Crystal	Symmetry	Theory	Remark	Result
FeRu2Co3Ga6	C2/m, no. 12	DFT (r2SCAN)	-	highest Γ-point phonon frequency of the simulation cell 300.4 cm^-1; mixing energy relative to FeCoGa2 and RuCoGa2 in the P4/mmm structure 24.04 meV/atom
Sr2HfZrO6	I4/m, no. 87	DFT (r2SCAN)	-	highest Γ-point phonon frequency of the simulation cell 818.9 cm^-1
SnPtS2Se2	P2/m, no. 10	r²SCAN+D3(BJ)	-	highest Γ-point phonon frequency of the simulation cell 313.1 cm^-1
Rb2Li2MgZnSe4	C222, no. 21	DFT (r2SCAN)	-	highest Γ-point phonon frequency of the simulation cell 423.7 cm^-1; mixing energy relative to RbLiZnSe2 and RbLiMgSe2 in the I-4m2 structure 3.183 meV/atom
Y2InCu3O6	C2/m, no. 12	DFT (r2SCAN)	-	highest Γ-point phonon frequency of the simulation cell 673.1 cm^-1; mixing energy relative to YCuO2 and InCuO2 in the R-3m structure 22.80 meV/atom
NiO	Fm-3m, no. 225	DFT (LDA)	not the ground state; doubtful	highest Γ-point phonon frequency of the simulation cell 454.3 cm^-1
InGa2Al3As4BiSb	Cm, no. 8	DFT (r2SCAN)	-	highest Γ-point phonon frequency of the simulation cell 354.1 cm^-1; mixing energy relative to InGa2Al3As4Sb2 and InGa2Al3As4Bi2 in the Cm structure 1.820 meV/atom
Sc3GaO6	R-3, no. 148	r²SCAN+D3(BJ)	-	highest Γ-point phonon frequency of the simulation cell 701.5 cm^-1
Sr2ZnSeO6	Fm-3m, no. 225	hybrid DFT (HSE06)	-	highest Γ-point phonon frequency of the simulation cell 776.0 cm^-1
PoSe2	C2/m, no. 12	r²SCAN+D3(BJ)	-	highest Γ-point phonon frequency of the simulation cell 201.0 cm^-1
Ir4P4Te3S	R3, no. 146	hybrid DFT (HSE06)	-	highest Γ-point phonon frequency of the simulation cell 417.9 cm^-1; mixing energy relative to IrPTe and IrPS in the P213 structure 67.09 meV/atom
AlAsO4	Fd-3m, no. 227	DFT (PBEsol)	-	highest Γ-point phonon frequency of the simulation cell 1001 cm^-1; Voigt-Reuss-Hill Poisson ratio ν_VRH 0.355
YAuS2	P2/m, no. 10	DFT (r2SCAN)	-	highest Γ-point phonon frequency of the simulation cell 337.8 cm^-1
Ag4Al4S5O3	P1, no. 1	hybrid DFT (HSE06)	-	highest Γ-point phonon frequency of the simulation cell 868.0 cm^-1; mixing energy relative to AgAlO2 and AgAlS2 in the Pna21 structure 19.22 meV/atom
Rb2KTeF	P4/mmm	DFT (r2SCAN)	-	highest Γ-point phonon frequency of the simulation cell 228.4 cm^-1; mixing energy relative to Rb3TeF and K3TeF in the Pm-3m structure 9.057 meV/atom
H2As2ZrO6	P-3	HSE06+D3	-	highest Γ-point phonon frequency of the simulation cell 2362 cm^-1
Nb5Pb	P2/m	PET-OMat-S (machine-learned potential)	-	highest Γ-point phonon frequency of the simulation cell 226.3 cm^-1
Ag3Al2GaO6	C2/m, no. 12	r²SCAN+D3(BJ)	-	highest Γ-point phonon frequency of the simulation cell 707.7 cm^-1; mixing energy relative to AgAlO2 and AgGaO2 in the R-3m structure 4.454 meV/atom
PtCoCuAl2	Cm, no. 8	EAM (force field)	-	highest Γ-point phonon frequency of the simulation cell 330.4 cm^-1
KRhTe2	C2/m, no. 12	PET-OMat-S (machine-learned potential)	-	highest Γ-point phonon frequency of the simulation cell 191.4 cm^-1
ZnHg3SSeTe2	Cm, no. 8	DFT (r2SCAN)	-	highest Γ-point phonon frequency of the simulation cell 276.5 cm^-1; mixing energy relative to Hg4SSeTe2 and Zn4SSeTe2 in the I-42m structure 1.894 meV/atom
MgZn3Si2O8	Cm, no. 8	hybrid DFT (HSE06)	-	highest Γ-point phonon frequency of the simulation cell 854.4 cm^-1
Sc2NiZn	P4/mmm, no. 123	MACE-MPA-0 (machine-learned potential)	-	highest Γ-point phonon frequency of the simulation cell 200.8 cm^-1
TaSn	I4/mmm, no. 139	PET-OMat-S (machine-learned potential)	-	highest Γ-point phonon frequency of the simulation cell 171.7 cm^-1
Ba2SrCu6Al3	C2/m, no. 12	DFT (r2SCAN)	-	highest Γ-point phonon frequency of the simulation cell 317.9 cm^-1; mixing energy relative to BaCu2Al and SrCu2Al in the R-3m structure 3.612 meV/atom
ZnSc2SSe3	P1, no. 1	hybrid DFT (HSE06)	-	highest Γ-point phonon frequency of the simulation cell 338.8 cm^-1
Ti3ZnIn2	P4/mmm, no. 123	SevenNet-l3i5 (machine-learned potential)	-	highest Γ-point phonon frequency of the simulation cell 240.8 cm^-1
Al2S3	Cc	DFT (r2SCAN)	-	highest Γ-point phonon frequency of the simulation cell 507.7 cm^-1
Cu2SnS3	Imm2, no. 44	PET-OMAD-S (machine-learned potential)	-	highest Γ-point phonon frequency of the simulation cell 342.2 cm^-1
PbHg2ZnTeS3	Pmm2, no. 25	PET-MAD-S 1.6+D3(BJ) (machine-learned potential)	-	highest Γ-point phonon frequency of the simulation cell 310.5 cm^-1; mixing energy relative to PbHg2ZnTe4 and PbHg2ZnS4 in the Pmm2 structure 10.00 meV/atom
CaCdAl8O14	C2, no. 5	r²SCAN+D4	-	highest Γ-point phonon frequency of the simulation cell 939.4 cm^-1; mixing energy relative to CaAl4O7 and CdAl4O7 in the C2/c structure 1.945 meV/atom
Ga4TeSe5	P1	hybrid DFT (HSE06)	-	highest Γ-point phonon frequency of the simulation cell 278.0 cm^-1; mixing energy relative to Ga2Se3 and Ga2Te3 in the Cc structure 13.90 meV/atom